First-principles data

α-cristobalite SiO2(101) with 4.9 single silanols per nm², reaction O-AlH2(NMe3)* + NH3 → O-AlH(NH2)(NMe3)* + H2 (co-reactant's ligand exchange; following O-H* + AlH3(NMe3) → O-AlH2(NMe3)* + H2; the grafted Al is bonded to one O of the surface), 1.63 nm² cell | rev-vdW-DF2//r2SCAN+rVV10 (remark: r2SCAN+rVV10 missed its lab check on barriers; a barrierless path may exist) | intrinsic activation energy (adsorbed state to transition state): 0.48 eV | TS energy relative to isolated reactants: -0.20 eV | reverse activation barrier Ea,r with respect to the adsorbed products: 0.81 eV
a-Al₂O₃/β-Ga₂O₃(-201), O vacancy with added H (charge +1; 0.9 Å into the amorphous Al2O3 from the interface; nearest its centre are H at 0.0 Å, Al at 1.7 Å and Al at 1.8 Å) in a stack | PBEsol on HSE06 geometries (remark: atoms' shifts narrowly missed their lab check; one small model of the interface; the glass has partly ordered) | defect-induced initial-state Al 2p CLS of a single atom at 1.7 Å from the centre of the defect: 0.80 eV | defect-induced initial-state Al 2p CLS of a single atom at 1.8 Å from the centre of the defect: 0.81 eV | defect-induced initial-state O 1s binding-energy shift for one atom 2.6 Å from the defect center (lower-valued of 2 site types at that distance): 0.37 eV | initial-state contribution to the defect-induced O 1s binding-energy shift ΔEB of an individual atom 2.6 Å from the defect center (algebraically higher of 2 distinct shifts at that distance): 0.59 eV | defect-induced initial-state Al 2p CLS of a single atom at 2.6 Å from the centre of the defect: 0.44 eV | defect-induced initial-state O 1s binding-energy shift for one atom 2.7 Å from the defect center (lower-valued of 2 site types at that distance): 0.34 eV
Cu(dmap)2 adsorbed on Al/Cu-terminated η2-CuAl(001) (axes b < c < a), dmap: 1-dimethylamino-2-propoxide | detailed balance with unit sticking on optB88-vdW//rev-vdW-DF2 (remark: the same calculation in rev-vdW-DF2 missed its lab check on binding energies) | log10 k_des(200 °C) in s⁻¹: -35.7 | log10 k_des(300 °C) in s⁻¹: -26.1 | log10 k_des(400 °C) in s⁻¹: -19.4
θ-aluminum(III) oxide, defect pair of an Al-site vacancy and a N substitutional on O, charge -2, spin 1, on the Al site with 4 O at a mean 1.77 Å and the O site with 3 Al at a mean 1.83 Å, about Cs symmetry, nucleus: O with 4 Al at 1.80 to 2.03 Å, 2.68 Å from the atom with the most spin, mean of 2 alike | HSE06 | net p-electron spin within the atom's projector augmented-wave sphere: 0.018 electrons
RuTi [Pm-3m, No. 221], vacancy-mediated Li diffusion, on Ti's site, paired with a vacancy of Ti, rich limits set by the pure elements or spontaneous vacancies, ignoring other compounds | r2SCAN (remark: this method missed its lab check; may not be converged with the cell's size; an upper bound; diffusion in real samples may be far faster) | activation energy of diffusion with equilibrium vacancies, Ru-rich: 5.19 eV | activation energy of diffusion with equilibrium vacancies, Ti-rich: 6.89 eV
β-Ga₂O₃(010), hydroxylated, terminal OH 5.8 nm⁻², bridging OH 5.8 nm⁻², reaction O-H* + Ti(OiPr)4 → O-Ti(OiPr)3* + iPrOH (first ligand exchange), 1.37 nm² cell | rev-vdW-DF2//r2SCAN+rVV10 (remark: not checked against measurements) | adsorption energy before reaction (negative if bound): -1.41 eV | energy of the separated products relative to the separated reactants: -0.28 eV | ΔE_rxn from the separated reactants to the separated products, at the most favourable site found: -1.45 eV | reaction energy ΔE, separated reactants → adsorbed products (before desorption): -1.47 eV | desorption energy of the gaseous product: 1.19 eV
single O vacancy in the near-interface region of an amorphous SiO₂/(-201)-oriented β-Ga₂O₃ structure, 5.1 Å into the amorphous SiO2 from interface 1, total charge 0, reaction: Si-Si + H2 → Si-H + H-Si | r2SCAN+rVV10 (remark: one path at one site in one model; not checked against measurements) | ETS − E(site⁰) − E(H₂, gas): 2.11 eV | final-state energy on the reaction path, measured from the unreacted neutral site and isolated H₂: -0.42 eV
wurtzite gallium mononitride [P6₃mc, No. 186], defect pair of interstitial F and a Sc substitutional on Ga, charge 0, spin 1/2, about Cs symmetry, nucleus: Ga with 4 N at 1.89 to 1.96 Å, 1.89 Å from the atom with the most spin | HSE06 (remark: this charge is never the stable one) | ⁶⁹Ga quadrupole coupling constant: 17.9 MHz | asymmetry of the EFG tensor: 0.34 | integrated spin magnetization in the atom's Voronoi volume: -0.003 electrons | site-projected net spin of s character (PAW sphere): -0.006 electrons | net p-electron spin within the atom's projector augmented-wave sphere: -0.009 electrons | d-orbital spin population in the atom's PAW sphere: 0.011 electrons
HfH(cyclo[CCHCHCHCH]) adsorbed on Hf/N-terminated HfN(100) | RPBE//rev-vdW-DF2 (remark: the same calculation in rev-vdW-DF2 missed its lab check) | ΔEf (vs. Hf(s), CH₄(g), H₂(g)): 5.64 eV
4H-carborundum, defect pair of a P substitutional on C and a Cl substitutional on C, 4H polytype, charge -1, spin 1/2, on the hexagonal site of C and the quasi-cubic site of C, about C1 symmetry, nucleus: C with 4 Si at 1.84 to 1.89 Å, 1.84 Å from the atom with the most spin | HSE06 (remark: probably depends on the cell's size) | ¹³C hyperfine tensor eigenvalue with the smallest absolute value: 20.5 MHz | intermediate-magnitude principal value of the ¹³C hyperfine tensor: 20.8 MHz | ¹³C hyperfine tensor eigenvalue with the largest absolute value: 26.4 MHz | core spin-polarisation contribution to the ¹³C Fermi contact term: -0.45 MHz
OH/H-terminated Si(100)-(2×1) (one of each per dimer, all OH on the same side of the dimer row), band of the C-C stretch of CH3 bonded to C (mixed with the rock of CH3 bonded to C; the higher in wavenumber of 2 such; 2 modes per cell) at the reacting site after the step O-H* + Hf(NEtMe)4 → O-Hf(NEtMe)3* + HNEtMe, 1.2 nm² cell | PBEsol (remark: not checked against measurements; the product may have lower forms) | out-of-plane IR intensity per cell: 0.1 km/mol
RuCp2 adsorbed on fluorinated rutile GeO2(110), with 5.6 terminal F and 5.6 bridging F per nm², coverage 0.93 per nm², intact | rev-vdW-DF2//r2SCAN+rVV10 (remark: not checked against measurements; the gap nearly closes, so it's sensitive to the cell and method; depends on the slab's thickness) | E_ads (negative for stable adsorption): -1.05 eV
zinc-blende ZnTe, Sn substitutional on Zn, net spin 0 μB at charge +2 and 1 μB at charge +1 | r2SCAN (remark: this method missed its lab check) | (2+/1+) level relative to the valence band maximum: 0.40 eV | (2+/1+) level's depth below the conduction band minimum: 1.40 eV
amorphous Ga-Zn-O with Ga:Zn = 1:1, O atom (bonded to 2 Ga and 2 Zn; 3.00 Å from the defect) at an O vacancy holding one H (charge +1; as H on metal; the missing O was bonded to 1 Ga and 2 Zn; nearest metals Zn at 2.0 Å, Ga at 2.1 Å, Zn at 2.3 Å, Ga at 2.9 Å and Ga at 3.2 Å) | r2SCAN (remark: such values missed their lab check; a learned potential made the glass) | C_Q (e²qQ/h) of ¹⁷O: -3.81 MHz | asymmetry ηQ of the quadrupole coupling tensor: 0.18
amorphous In-Ga-O with In:Ga = 1:2, O atom (bonded to 3 Ga; 2.66 Å from the defect) at an O vacancy holding one H (charge +1; as H on metal; the missing O was bonded to 3 Ga; nearest metals Ga at 1.9 Å, Ga at 1.9 Å, Ga at 2.6 Å, In at 3.2 Å and Ga at 3.3 Å) | r2SCAN (remark: such values missed their lab check; a learned potential made the glass) | C_Q (e²qQ/h) of ¹⁷O: 4.36 MHz | asymmetry ηQ of the quadrupole coupling tensor: 0.37
amorphous In-Zn-O with In:Zn = 1:2, O atom (bonded to 2 In and 1 Zn; 3.09 Å from the defect) at interstitial H (charge +1; as a hydroxyl; nearest metals Zn at 2.5 Å, Zn at 2.5 Å, Zn at 2.7 Å, Zn at 2.7 Å and In at 2.8 Å) | HSE06 on r2SCAN geometries (remark: such values missed their lab check; a learned potential made the glass) | C_Q (e²qQ/h) of ¹⁷O: -2.60 MHz